Calculated properties

## reaction Rh(EtCp)(cod)* → Rh(cyclo[C(CHCH3)CHCHCHCH])(cod)* + H* on Rh(111) precovered with 7.6 O per nm², 1.57 nm² cell, cod: 1,5-cyclooctadiene
rev-vdW-DF2 results
remark: this method missed its lab check on clean surfaces' barriers; the layer has a lower arrangement that the search missed; the layer rearranges into a higher form than its reference, and a lower one may exist; the search may have missed a lower arrangement of the layer; it binds differently on the clean surface
transition-state energy relative to that on the clean surface, both referenced to the gas phase: 0.67 eV

## H2O(ads) → OH(ads) + H(ads) on Ir(111) at a CH2CHCH2 precoverage of 2.9 nm⁻², supercell area of 1.03 nm²
optB88-vdW//rev-vdW-DF2 results
remark: the same calculation in rev-vdW-DF2 missed its lab check on clean surfaces' barriers; it binds differently on the clean surface
transition-state energy relative to that on the clean surface, both referenced to the gas phase: -0.01 eV